Simulation summary

According to r2SCAN meta-GGA, (Ca, Nb)-codoped w-GaN with Ca on 25% and Nb on 12.5% of cation sites (zero stress, one Ga30Ca12Nb6N48 special quasirandom structure (SQS)) (remark: not checked against measurements) has an ε11^S (static, ⊥ c) of 12.57 and a static relative permittivity εr along c at constant strain of 16.09.

At the DFT-LDA level, wurtzite GaN with Be on 4.17% of the cation sites and Ge on 4.17% of the cation sites (stress-free, one quasi-random Ga44Be2Ge2N48 cell) (remark: not checked against measurements) shows an ε11^S (static, ⊥ c) of 9.78 and a static relative permittivity εr along c at constant strain of 10.79.

According to r2SCAN+rVV10, wurtzite GaN with 4.17% Fe on the cation sublattice (zero stress, one Ga46Fe2N48 special quasirandom structure (SQS)) (remark: not checked against measurements) has an ε11^S (static, ⊥ c) of 9.79 and a static relative permittivity εr along c at constant strain of 10.82.